First-principles data

## MgHgZn2Te2Se2 in C2, monoclinic
LDA results
remark: doubtful: it includes the strain energy of another functional's geometry
enthalpy of mixing ΔH_mix from the I-42m end members MgHgZn2Se4 and MgHgZn2Te4: 7.657 meV/atom

## famatinite-type Cu3AsSe4, cadmium-for-arsenic substitution, 1 of 4 replaced
HSE06 results
remark: doubtful: it includes the strain energy of another functional's geometry
energy of substitution: 0.45 eV

## Zr3Ru2NiGa3 in P-62m
PET-OMat-S (machine-learned potential) results
bulk modulus B0: 143 GPa

## post-titanite CaGe2O5, bismuth-for-calcium substitution, 1 of 4 replaced
MACE-MPA-0+D3(BJ) (machine-learned potential) results
energy of substitution: 4.90 eV

## AgInBi in F-43m, cubic, (110) surface, 9.6 Å thick film
PBEsol+D3(BJ) results
remark: doubtful
mean density of states in a window of roughly ±0.2 eV centred on EF: 0.598 states/eV per atom

## TiVSn2Se8 in P1
HSE06+D3(BJ) results
mean density of states in a window of roughly ±0.4 eV centred on EF: 0.313 states/eV per atom
spin polarization near the Fermi level: 28.85 %
maximum atom-resolved spin moment: 1.701 Bohr magnetons

## ordered Sn0.25Ge0.75 in R-3, rhombohedral, (11-20) surface, 10.3 Å thick film
r2SCAN results
calculated band gap Eg: 0.00 eV

## Rb2SnBr2Cl4 in I4/mmm, tetragonal
r2SCAN+D3(BJ)-ATM results
volume per atom: 30.2 Å³ per atom

## YI3 (yttrium(III) iodide) in R-3, rhombohedral, isolated sheet, 2-layer slab
HSE06+D3 results
EA: 3.21 eV

## ordered Zr0.5Ti0.5Se2 in P2/m, monoclinic, tantalum-for-zirconium substitution, 1 of 4 replaced
rVV10 results
mean density of states in a window of roughly ±0.4 eV centred on EF: 0.416 states/eV per atom

## Z-phase TaCrN, (101) surface, 11.1 Å thick film
r2SCAN results
average nearest-neighbor distance: 2.082 angstrom
z_max − z_min of the slab's atomic positions: 10.32 angstrom
closest atom–atom distance: 1.956 angstrom

## V5Mo7 in C2/m, (100) surface, 12.9 Å film
PBEsol results
surface energy σ: 3.10 J m⁻²

## TaSn4S6Se4 in P3m1, trigonal, arsenic-for-sulfur substitution (site 6 of 6), 1 of 18 replaced
r2SCAN results
remark: doubtful: it includes the strain energy of another functional's geometry
energy of substitution: 1.98 eV

## AuCu2Sn3 in P-3m1, trigonal, (10-10) surface, 10.9 Å thick film
HSE12s results
mean density of states in a window of roughly ±0.2 eV centred on EF: 0.376 states/eV per atom

## RhPd4 in R-3m, rhombohedral, (10-11) surface, 7.1 Å thick film
HSE06 results
calculated band gap Eg: 0.00 eV

## NiCuAl in I4mm, tetragonal
MACE-MPA-0 (machine-learned potential) results
bulk modulus B0: 145 GPa